Within r2SCAN, RuPt$_2$Zn (space group I-4m2) is found to have a density of states within about 0.2 eV of the Fermi level of 0.924 states/eV per atom, a mean Fermi velocity of 2.079 10⁵ m/s, a Drude plasma energy (mean over directions) of 2.964 eV, a Drude plasma energy (in the basal plane) of 3.053 eV, a Drude plasma energy (along c) of 2.777 eV and a resistivity times mean free path, ρλ (mean over directions) of 16.76 10⁻¹⁶ Ω m². Ba$_2$CuZn (space group R3m) was studied in vdW-DF, where its density of states within about 0.2 eV of the Fermi level equals 0.766 states/eV per atom and its mean Fermi velocity equals 4.180 10⁵ m/s. Within HSEsol, CoNi$_3$Pt$_2$ (space group P3m1) is found to have a density of states within about 0.2 eV of the Fermi level of 0.420 states/eV per atom, a spin polarisation near the Fermi level of -41.30 % and a largest spin moment on one atom of 2.024 μB. Within HSE06, Y$_2$RuNiZn (space group Imm2) is found to have a density of states within about 0.2 eV of the Fermi level of 0.459 states/eV per atom, a shear modulus (Hill average) of 33.03 GPa, a Young's modulus (Hill average) of 89.22 GPa, a Poisson's ratio (Hill average) of 0.351, a longitudinal speed of sound in a polycrystal of 4.533 km/s and a transverse speed of sound in a polycrystal of 2.174 km/s.